{"formula": "HfZrO4(001) (P21)/NbN(100) (Fm-3m) interface", "xc": "r²SCAN+rVV10", "remark": "this method missed its lab check", "static permittivity of the film's bulk crystal along the normal": 19.9, "electronic permittivity of the film's bulk crystal along the normal": 4.82}
{"formula": "GaAs0.5Sb0.5/In0.5Al0.375Ga0.125As on InP(001)", "xc": "HSE06 with spin–orbit coupling", "electron barrier from the first layer into the second [eV]": -0.116, "hole barrier from the first layer into the second [eV]": 0.569, "computed first layer's gap [eV]": 0.741, "computed second layer's gap [eV]": 1.194}
{"formula": "Nb2AlC(10-10) (P63/mmc)/Ag2GeS3(100) (Cmc21) stack", "xc": "r²SCAN+rVV10 with HSE06 band edges", "remark": "this method failed a lab check: a barrier's change between two metals on one substrate", "electron barrier [eV]": 0.47, "hole barrier [eV]": 1.15}
{"formula": "film of PtGa2 on H-terminated diamond(111)", "xc": "r²SCAN with HSE06 band edges", "remark": "this method failed its lab check", "electron barrier [eV]": 4.77, "hole barrier [eV]": 0.53}
{"formula": "P-3m1 MgI2(0001) on P63/mmc MoS2(0001)", "xc": "r²SCAN+rVV10 with HSE06 band edges", "valence offset (film less substrate) [eV]": -1.05, "conduction offset (film less substrate) [eV]": 1.64}
{"formula": "TmAu(100) (Pm-3m)/Ag2ZnSiO4(010) (Pc) stack", "xc": "r²SCAN+rVV10 with HSE06 band edges", "remark": "this method failed a lab check: a barrier's change between two metals on one substrate; 4f levels left out", "electron barrier [eV]": 0.22, "hole barrier [eV]": 1.96}
{"formula": "Bi2Se3/GeSe bilayer", "xc": "r²SCAN+rVV10 with HSE06 band edges", "remark": "unreliable, as it has next to no gap; this method failed a lab check: barrier for holes", "hole barrier from the lower sheet into the upper [eV]": 1.217}
{"formula": "interface between Mo(110) and Li2SiO3(100) (lithium metasilicate type)", "xc": "r²SCAN+rVV10", "remark": "this method failed a lab check: a work of adhesion's change between two substrates", "work of separation [J/m²]": 0.63, "work of adhesion (at most twice the metal's surface energy) [J/m²]": 0.63, "contact angle [degrees]": 144}